Calculated properties

Q: What does DFT-LDA give for the Ta8Rh (110) surface (I4/mmm) (film 13.6 angstroms in thickness) (remark: doubtful: it includes the strain energy of another functional's geometry)?
A: The surface energy is 3.18 J/m^2.

Q: What does mBEEF give for N_Cl (site 2 of 4) in Sc5CCl8 (C2/m) (on 1 of 16 sublattice sites) (remark: doubtful: it includes the strain energy of another functional's geometry)?
A: The ΔE_sub is 1.22 eV.

Q: What does r2SCAN meta-GGA give for Sr3PbO5 (P-43m)?
A: The effective mass of electrons is 0.38 m0.

Q: What does MACE-MPA-0 (machine-learned potential) give for Nb4Co5NiAl2 (Amm2)?
A: The B0 is 196 GPa.